Simulation summary

* Hf$_{4}$RhAu intermetallic [P4/mmm], yttrium substituting for hafnium (13-fold site), 1/16 substitution: DFT-HSE06 ΔE$_{sub}$ 0.86 eV
* Mn$_{3}$Fe$_{4}$ intermetallic [R3], aluminum substituting for iron (site 2 of 2), 1/20 substitution: DFT-PBEsol (remark: doubtful) ΔE$_{sub}$ -0.90 eV
* TaIr intermetallic [Pmma], copper substituting for iridium (site 1 of 2), 1/12 substitution: DFT-HSE06 ΔE$_{sub}$ 1.85 eV
* Sc2ZnVO6 [P1], N substituting for O (site 3 of 6), 1 in 18: r2SCAN+rVV10 (remark: doubtful: it includes the strain energy of another functional's geometry) ΔE$_{sub}$ 3.68 eV